* MgCdZn₄O₅Cl (P1), pair in the far arrangement: r2SCAN+D3(BJ)+SOC (remark: doubtful: it includes the strain energy of another functional's geometry) pair interaction energy (negative = attractive) 0.067 eV
* Hf4S5ClSe2 (P3m1), middle pair: r2SCAN (remark: doubtful: it includes the strain energy of another functional's geometry) pair interaction energy (negative = attractive) -0.010 eV
* hafnium aluminum nitride (Hf₅AlN₈) (I-4m2), pair in the far arrangement: PBEsol pair interaction energy (negative = attractive) -0.029 eV
* silver copper lead nitride (AgCu₇PbN₃) (Cm), pair in the far arrangement: PBEsol (remark: doubtful: the cells may differ in a second way, such as a distortion that only some of them made, so their differences needn't come from the stated change) pair interaction energy (negative = attractive) -0.643 eV
* MnFe3Co2Ni10 (Pmm2), far pair: r2SCAN (remark: doubtful: it includes the strain energy of another functional's geometry) pair interaction energy (negative = attractive) -0.277 eV
* Sc₈Al₇Au intermetallic (I4/mmm), close dopant pair: r2SCAN (remark: doubtful) pair interaction energy (negative = attractive) -0.302 eV
* In₂Sc₂Cd₂O₇N (R3m), pair in the far arrangement: r2SCAN (remark: doubtful: it includes the strain energy of another functional's geometry) pair interaction energy (negative = attractive) -0.055 eV
* Ga₇Al₇Sb₂As₁₂ (P1), close dopant pair: PET-OMat-S+D3(BJ) (machine-learned potential) pair interaction energy (negative = attractive) 0.116 eV